1. MgZnSi<sub>2</sub>As<sub>4</sub> in I-4: DFT-HSE06 theoretical least direct gap 1.81 eV, density 4.10 g/cm³, energy above competing phases 12 meV/atom